DFT results

We ran LAK on r²SCAN geometries on an O atom (bonded to 3 In; 3.37 Å from the defect) at an O vacancy holding one H (charge +1; as H on metal; the missing O was bonded to 3 In; nearest metals In at 2.0 Å, In at 2.2 Å, In at 2.3 Å, Ga at 3.2 Å and Zn at 3.6 Å) in reduced-density amorphous InGaZnO₄ (ρ = 4.75 g cm⁻³) (remark: such values missed their lab check; a learned potential made the glass) and found that its quadrupole coupling C_Q of ¹⁷O is 5.19 MHz.
We ran r²SCAN+rVV10 on ZrCp2Cl2 adsorbed on α-cristobalite SiO2(101) with 4.9 single silanols per nm² (non-dissociative adsorption, θ = 0.61 nm⁻²) and found that its shortest hydrogen bond (O-H···Cl, from the surface's H to the acceptor) is 2.18 Å, its largest change in Zr-Cl bond length on adsorption is 0.046 Å, its largest change in Zr-C bond length on adsorption is -0.030 Å and its largest change in C-C bond length on adsorption is 0.017 Å.